First-principles data

- cubic IrPdCuAl [#216], uniaxial strain ∥ [110]: +1%, transverse dimensions constant: DFT-r2SCAN density of states within about 0.2 eV of the Fermi level 0.359 states/eV per atom, mean Fermi velocity 5.695 10⁵ m/s, energy relative to the unstrained cell 1.422 meV/atom, uniaxial stress, positive in tension 3.350 GPa